Simulation summary

With DFT (PBEsol), we obtain for chalcopyrite LiGaTe2 (space group I-42d) a stiffness matrix element C44 of 18.40 GPa, a Poisson's ratio from the Hill-averaged bulk and shear moduli of 0.315, a polycrystalline P-wave velocity of 3.131 km/s, a transverse sound velocity v$_{t}$ of the polycrystalline aggregate of 1.626 km/s and a Θ$_{D}$ (elastic) of 175.6 K.
With DFT (PBEsol), we obtain for NbCu (space group P63/mmc) a stiffness matrix element C44 of 70.99 GPa, a Drude plasma energy ħω_p averaged over directions of 2.905 eV, a Drude ħω_p (ab-plane component) of 3.013 eV, an intraband plasma frequency ω$_{p}$ (E ∥ c) of 2.677 eV, a (ρλ)_avg over directions of 22.66 10⁻¹⁶ Ω m² and a resistivity–mean free path product in the basal plane of 21.73 10⁻¹⁶ Ω m².